When the reaction Si2H6(g) → SiH3* + SiH3* (dissociative adsorption; SiH3 goes to the Ga atom and SiH3 to the As atom) at a threefold atom at the trench's edge and the dimer atom that it bears (bare Ga and bare As) on clean GaAs(001) beta2(2x4) (2.55 nm² supercell) is calculated with ωB97M-V//r2SCAN+rVV10 (remark: not checked against measurements), the precursor-state adsorption energy before reaction (negative = bound) is -0.67 eV and the reaction energy relative to the separated reactants is -1.26 eV.
When the etch step (*Si)3SiCl + H2O(g) → (*Si)3Si(OH) + HCl(g) (H2O replacing Cl) on Si(111) with a monolayer of Cl (one on each outermost Si atom) (cell area 1.15 nm²) is calculated with HSE06-D3(BJ)//r2SCAN+rVV10 with a ωB97M-V cluster correction (remark: not checked against measurements), the adsorption energy of the pre-reaction complex (negative if exothermic) is -0.11 eV, the reaction energy ΔE_r (free reactants → free products) is 0.15 eV, the adsorbed product complex energy with respect to the isolated reactants is -0.10 eV and the desorption energy of the gas-phase product is 0.25 eV.
When the ligand transfer F* + Al(C2H5)3 → C2H5* + AlF(C2H5)2, which hands C2H5 to a top Zr atom (originally bonded to 6 F) on β-ZrF4(100) (1.54 nm² cell) is calculated with r2SCAN+rVV10 (remark: not checked against measurements), the adsorption energy of the unreacted molecule (negative = exothermic) is -1.05 eV, the final-state energy before desorption, relative to the separated reactants is -1.93 eV and the reaction energy ΔE = E(separated products) − E(separated reactants), lowest-energy surface structure found is -0.14 eV.
We ran rev-vdW-DF2//r2SCAN+rVV10 on the reaction N-H* + InEt3 → N-InEt2* + C2H6 (first ligand exchange) on (0001) face of β-Si₃N₄ bearing 6.0 NH₂ and 6.0 NH per 100 Å² (cell area 1.50 nm²) (remark: not checked against measurements) and found that its energy of adsorption of the unreacted species (exothermic taken as negative) is -1.06 eV, its reaction energy after byproduct desorption, relative to the separated reactants is -0.91 eV, its reaction energy ΔE at the best site sampled, with reactants and products at infinite separation is -1.20 eV, its reaction energy ΔE from non-interacting reactants to adsorbed products, desorption not included is -1.16 eV and its desorption energy of the gas-phase product is 0.25 eV.
When the ligand transfer F* + TiBr4 → Br* + TiFBr3, which hands Br to a top Ga atom (originally bonded to 3 F and 2 O) on fluorinated β-Ga₂O₃(010) with 11.6 F/nm² (1.37 nm² supercell) is calculated with ωB97M-V//r2SCAN+rVV10 (remark: not checked against measurements; the surface is metastable, as it has a lower form), the adsorption energy of the unreacted molecule (negative = exothermic) is -1.52 eV, the reaction energy ΔE = E(separated products) − E(separated reactants) is -0.80 eV, the final-state energy before desorption, relative to the separated reactants is -1.36 eV and the product desorption energy is 0.56 eV.
We ran rev-vdW-DF2//r2SCAN+rVV10 on the reaction Y-O-H* + SiCl4 → Y-O-SiCl3* + HCl (next cycle's ligand exchange; following O-H* + YCp3 → O-Y(C5H5)2* + CpH and then O-Y(C5H5)2* + H2O → O-Y(C5H5)(OH)* + CpH and then O-Y(C5H5)(OH)* + H2O → O-Y(OH)2* + CpH; the grafted Y is bonded to three O and one OH of the surface) on α-cristobalite SiO2(101) with 4.9 single silanols per nm² (1.63 nm² cell) (remark: not checked against measurements; a surface group had already gained or lost an atom, unlike in the equation; the starting fragment isn't quite the equation's) and found that its energy of adsorption of the unreacted species (exothermic taken as negative) is -1.01 eV, its reaction energy after byproduct desorption, relative to the separated reactants is -0.98 eV, its reaction energy ΔE from non-interacting reactants to adsorbed products, desorption not included is -1.48 eV and its desorption energy of the gas-phase product is 0.50 eV.
When the ligand transfer O* + PCl3 → O-PCl2* + Cl*, which hands Cl to a top Zr atom (originally bonded to 6 O) on adsorbate-free m-ZrO₂(1̄11) (1.33 nm² supercell) is calculated with RPBE//r2SCAN+rVV10 (remark: not checked against measurements), the adsorption energy of the unreacted molecule (negative = exothermic) is 0.35 eV.
We ran rev-vdW-DF2//r2SCAN+rVV10 on the reaction Ga(C2H5)3(g) + H* → Ga(C2H5)2* + C2H6(g) (exchange with a surface group; the molecule's C atom bonds to the surface group's H atom, and the rest of the molecule stays on the surface) at a surface In atom on H-terminated InN(0001) (H on 3 of every 4 surface atoms, 1.30 nm² slab cell) (remark: not checked against measurements) and found that its precursor-state adsorption energy before reaction (negative = bound) is -1.08 eV, its net reaction energy including product desorption, from separated reactants to separated products is -1.73 eV, its product-complex energy relative to the separated reactants (products adsorbed, not yet desorbed) is -1.90 eV and its desorption energy of the gaseous product is 0.17 eV.
We ran RPBE//r2SCAN+rVV10 on the reaction Ga(CH3)3(g) → Ga(CH3)2* + CH3* (dissociative adsorption; Ga(CH3)2 goes to the P atom and CH3 to the Ga atom) at two bonded surface atoms (bare Ga and bare P) on clean GaAs (110) (1.35 nm² supercell) (remark: not checked against measurements) and found that its precursor-state adsorption energy before reaction (negative = bound) is 0.14 eV and its reaction energy relative to the separated reactants is -0.26 eV.
We ran RPBE//r2SCAN+rVV10 on the etch step (*Ge)2(*GeH)Ge(OH) + HBr(g) → (*Ge)2(*GeH)GeBr + H2O(g) (HBr replacing OH) on Ge(100)-(2×1) saturated with coadsorbed OH and H (one of each per dimer, OH in a same-side arrangement along the row) (at the Ge coordinated before reaction to one O (1.80 Å) and three Ge (2.44, 2.45, 2.52 Å), the 1.80 Å bond breaking, 1.28 nm² cell) (remark: not checked against measurements; a proton is already shared or passed in the adsorbed state) and found that its adsorption energy of the pre-reaction complex (negative if exothermic) is -0.25 eV.
We ran HSE06-D3(BJ)//r2SCAN+rVV10 on the ligand transfer F* + AlCl2(CH3) → Cl* + AlFCl(CH3), which hands Cl to a top Al atom (originally bonded to 2 O and 2 F) on amorphous Al2O3 with 7.2 F per nm² (1.11 nm² cell) (remark: not checked against measurements; one patch of a glass that a learned potential made; the surface is metastable, as it has a lower form) and found that its adsorption energy of the unreacted molecule (negative = exothermic) is -2.00 eV, its reaction energy ΔE = E(separated products) − E(separated reactants) is -0.04 eV, its final-state energy before desorption, relative to the separated reactants is -1.53 eV and its product desorption energy is 1.48 eV.
When the reaction GeCl2(g) + Cl* → GeCl3* (insertion in a surface bond) at a surface Sn atom next to Ge on Cl-covered Ge(001)-2×1 (2.56 nm² cell) is calculated with ωB97M-V//r2SCAN+rVV10 with a CCSD(T) cluster correction (remark: not checked against measurements), the precursor-state adsorption energy before reaction (negative = bound) is -0.39 eV and the reaction energy relative to the separated reactants is -0.80 eV.
We ran HSE06-D3(BJ)//r2SCAN+rVV10 on the ligand transfer F* + SiCl3(CH3) → Cl* + SiFCl2(CH3), which hands Cl to a top Li atom (originally bonded to 5 F) on LiF surface with (100) orientation (1.18 nm² supercell) (remark: not checked against measurements) and found that its adsorption energy of the unreacted molecule (negative = exothermic) is -0.63 eV, its final-state energy before desorption, relative to the separated reactants is 0.24 eV and its reaction energy ΔE = E(separated products) − E(separated reactants), lowest-energy surface structure found is -0.32 eV.
When the ligand transfer F* + Sn(acac)2 → acac* + SnF(acac), which hands acac to a top Al atom (originally bonded to 5 F) on AlF₃ in amorphous form (1.39 nm² supercell) is calculated with HSE06-D3(BJ)//r2SCAN+rVV10 (remark: not checked against measurements; one site of one small amorphous model), the adsorption energy of the unreacted molecule (negative = exothermic) is -2.33 eV, the reaction energy ΔE = E(separated products) − E(separated reactants) is -0.71 eV, the final-state energy before desorption, relative to the separated reactants is -1.44 eV and the product desorption energy is 0.73 eV.
We ran ωB97M-V//r2SCAN+rVV10 on the ligand transfer F* + In(CH3)3 → CH3* + InF(CH3)2, which hands CH3 to a top Sc atom (originally bonded to 5 F) on ScF3(100) at its fivefold site (1.62 nm² cell) (remark: not checked against measurements) and found that its adsorption energy of the unreacted molecule (negative = exothermic) is -1.58 eV and its reaction energy ΔE = E(separated products) − E(separated reactants), lowest-energy surface structure found is 1.59 eV.
We ran rev-vdW-DF2//r2SCAN+rVV10 on the reaction O-H* + ZrCl4 → O-ZrCl3* + HCl (first ligand exchange) on wurtzite ZnO(0001) with a bridging hydroxyl coverage of 5.6 OH/nm² (1.08 nm² supercell) (remark: not checked against measurements; a more strongly bound state lies off this path; the polar slab has an unscreened field) and found that its precursor-state adsorption energy before reaction (negative = bound) is -3.15 eV.
When the reaction AsH3(g) → AsH2* + H* (dissociative adsorption; AsH2 goes to the Ge atom and H to the P atom) at the two atoms of one dimer (bare Ge and bare P) on adsorbate-free Ge(001)-(2×1) (2.56 nm² supercell) is calculated with r2SCAN+rVV10 (remark: not checked against measurements; the adsorbed state is at another site), the precursor-state adsorption energy before reaction (negative = bound) is -0.87 eV.
When the etch step CH2F2(g) → CH2F (on 1 P) + F (on 1 In) (CH2F2 breaking its C-F bond) on bare InP(110) (1.47 nm² cell) is calculated with rev-vdW-DF2//r2SCAN+rVV10 (remark: not checked against measurements), the adsorption energy of the unreacted molecule (negative = exothermic) is -0.30 eV and the reaction energy from the separated reactants to the product is -0.99 eV.
We ran RPBE//r2SCAN+rVV10 on the reaction O-H* + SiCl4 → O-SiCl3* + HCl (first ligand exchange) on In₂O₃(111) (bixbyite, hydroxylated, 3.4 bridging OH per nm²) (cell area 1.78 nm²) (remark: not checked against measurements; includes a rearrangement of the surface) and found that its energy of adsorption of the unreacted species (exothermic taken as negative) is 0.08 eV.
When the ligand transfer F* + BCl3 → Cl* + BFCl2, which hands Cl to a top Cd atom (originally bonded to 7 F) on CdF₂ surface with (111) orientation (1.50 nm² supercell) is calculated with ωB97M-V//r2SCAN+rVV10 (remark: not checked against measurements), the adsorption energy of the unreacted molecule (negative = exothermic) is -1.56 eV, the reaction energy ΔE = E(separated products) − E(separated reactants) is -1.38 eV, the final-state energy before desorption, relative to the separated reactants is -1.69 eV and the product desorption energy is 0.31 eV.
We ran r2SCAN+rVV10 on the etch step CHF3(g) → CF2 (near the surface, with no covalent bond to it) + F (on 1 C) + H (on 1 C) (CHF3 breaking its C-F bond) on clean diamond(100)-(2×1) surface with symmetric dimers (cell area 1.01 nm²) (remark: not checked against measurements; r2SCAN+rVV10's magnetism here may be an artefact) and found that its adsorption energy of the pre-reaction complex (negative if exothermic) is -0.28 eV and its reaction energy from separated reactants to product is -0.70 eV.
When the reaction O-H* + TiBr4 → O-TiBr3* + HBr (first ligand exchange) on hydroxylated anatase TiO₂(001) with 4.7×10¹⁴ cm⁻² terminal OH groups (1.28 nm² supercell) is calculated with RPBE//r2SCAN+rVV10 (remark: not checked against measurements; other bonds change too), the precursor-state adsorption energy before reaction (negative = bound) is 0.45 eV.
We ran r2SCAN+rVV10 on the etch step CH3F(g) → CH3 (on 1 Sb) + F (on 1 Ga) (CH3F breaking its C-F bond) on bare GaSb(110) (1.58 nm² cell) (remark: not checked against measurements) and found that its adsorption energy of the pre-reaction complex (negative if exothermic) is -0.40 eV and its reaction energy from separated reactants to product is -1.39 eV.
When the reaction Si2H6(g) + H* → SiH3* + SiH4(g) (exchange with a surface group; the molecule's Si atom bonds to the surface group's H atom, and the rest of the molecule stays on the surface) at a surface P atom on H/GaP(001)-(2×2) (dimers each with one H adsorbed, cell 1.18 nm²) is calculated with r2SCAN+rVV10 (remark: not checked against measurements), the energy of adsorption of the unreacted species (exothermic taken as negative) is -0.46 eV, the reaction energy after byproduct desorption, relative to the separated reactants is 0.26 eV, the reaction energy ΔE from non-interacting reactants to adsorbed products, desorption not included is 0.06 eV and the desorption energy of the gas-phase product is 0.20 eV.
We ran rev-vdW-DF2//r2SCAN+rVV10 on the reaction N2H4 → NH2* + NH2* (dissociative adsorption) on clean (111) surface of Cu (0.88 nm² supercell) (remark: not checked against measurements) and found that its precursor-state adsorption energy before reaction (negative = bound) is -0.75 eV and its reaction energy relative to the separated reactants is -1.63 eV.
When the etch step COF2(g) → COF (on 1 Hf and 1 O) + F (on 2 Hf), with the surface's Hf-O formed, and Hf-O parted (COF2 breaking its C-F bond) on adsorbate-free m-HfO₂(001) (1.06 nm² supercell) is calculated with HSE06-D3(BJ)//r2SCAN+rVV10 (remark: not checked against measurements; the surface is metastable, as it has a lower form), the adsorption energy of the unreacted molecule (negative = exothermic) is -0.77 eV and the reaction energy from the separated reactants to the product is -3.52 eV.
We ran RPBE//r2SCAN+rVV10 on the reaction C3H8(g) → CH(CH3)2* + H* (dissociative adsorption) at the two atoms of one dimer (bare Si and bare Si) on 3C-SiC(001)-2×1, otherwise covered with H (1.52 nm² supercell) (remark: not checked against measurements) and found that its precursor-state adsorption energy before reaction (negative = bound) is 0.24 eV and its reaction energy relative to the separated reactants is -1.46 eV.
When the etch step Br2(g) → Br (on 1 O) + Br (on 1 Sn) (Br2 breaking its Br-Br bond) on pristine rutile SnO₂(110) (cell area 1.29 nm²) is calculated with HSE06-D3(BJ)//r2SCAN+rVV10 (remark: not checked against measurements; sensitive to the slab's thickness), the adsorption energy of the pre-reaction complex (negative if exothermic) is -1.04 eV and the reaction energy from separated reactants to product is -1.32 eV.
When the reaction SiH4(g) → SiH3* + H* (dissociative adsorption; SiH3 goes to the As atom and H to the In atom) at two bonded surface atoms (bare In and bare As) on clean InAs (110) (1.57 nm² supercell) is calculated with rev-vdW-DF2//r2SCAN+rVV10 (remark: not checked against measurements), the precursor-state adsorption energy before reaction (negative = bound) is -0.27 eV, the reaction energy relative to the separated reactants is 0.75 eV and the E_rxn at the most stable site found (product vs. separated reactants) is -0.30 eV.
We ran RPBE//r2SCAN+rVV10 on the reaction GaCl3(g) → GaCl2* + Cl* (dissociative adsorption; GaCl2 goes to the Sb atom and Cl to the Al atom) at two bonded surface atoms (bare Al and bare Sb) on clean AlSb (110) (1.61 nm² supercell) (remark: not checked against measurements) and found that its precursor-state adsorption energy before reaction (negative = bound) is -1.38 eV.
We ran HSE06-D3(BJ)//r2SCAN+rVV10 on the reaction Si2H6(g) → SiH3* + SiH3* (dissociative adsorption; SiH3 goes to the Al adatom and SiH3 to the Al rest atom) at an adatom and the nearest rest atom (bare Al and bare Al) on clean AlN(0001)-(2×2) surface with Al adatoms (cell area 1.00 nm²) (remark: not checked against measurements) and found that its energy of adsorption of the unreacted species (exothermic taken as negative) is -1.21 eV.
We ran rev-vdW-DF2//r2SCAN+rVV10 on the reaction TiCl4 → TiCl3* + Cl* (dissociative adsorption) on clean (0001) surface of Co (0.84 nm² supercell) (remark: not checked against measurements) and found that its precursor-state adsorption energy before reaction (negative = bound) is -2.35 eV, its reaction energy relative to the separated reactants is -2.28 eV and its E_rxn at the most stable site found (product vs. separated reactants) is -2.35 eV.